DFT results

Compound & Space group & Case & Method & Result \\
\hline
CaAs2O6 & P-31m & - & a thermal average over PBEsol's bands (fitted to HSE06's) & m*_cond (electrons, HSE06 bands) 0.478 m_0 \\
Ni5Cu2Sb & I4/mmm & - & the Boltzmann equation for a metal (r²SCAN, scaled by Ziman's formula, with PBEsol's spin-orbit correction) & phonon-limited resistivity at 77 K from the Ziman formula (r2SCAN, including any spin-orbit correction) 1.73 μΩ-cm \\
InGa2AlO6 & Cm & - & r2SCAN & volume per atom 11.0 Å^3/atom \\
VCrB2 & Amm2 & - & anisotropic Eliashberg theory in r²SCAN & anisotropic Eliashberg Tc with the r2SCAN functional (incl. SOC correction, if any) 2.4 K \\
hexagonal MnNiGe & - & - & r2SCAN & highest magnetic moment on any atom 3.76 μB; volume magnetization μ0M 0.00 T; absolute value of the spin polarization at EF 0.00 %; E(lowest non-FM order) − E(FM) -17 meV per magnetic atom \\
Cu3AsSe3S(1 0 -1) slab & Cm & - & r2SCAN & surface formation energy 0.32 J m-2 \\
CuIn3Sb2Te2(0 0 1) slab & P-4m2 & - & r2SCAN & surface formation energy 0.25 J m-2 \\
Sr4IrO6 & R-3c & - & Meep, on r²SCAN with the gap of HSE06 & WGP extinction ratio at 248 nm 4.4 dB; wire-grid transmission for the passed polarisation at 248 nm 82 % \\
K2HgSe2 & I4/mmm & - & HSE06 & calculated band gap Eg 2.49 eV \\
Zn3BeS4 & I-42m & temperature: 600, bands: hse06, carriers: electrons, doping: 19 & phonons at Γ and the response to a field (r²SCAN+rVV10) & static dielectric constant used in AMSET 8.2; effective polar-optical-phonon (POP) energy 46 meV \\
TaSb3O7 & P-1 & - & r²SCAN+rVV10 & bulk modulus B0 67 GPa \\
PdSbAs & P213 & - & r²SCAN+rVV10 & shear modulus 49 GPa; modulus of elasticity 127 GPa \\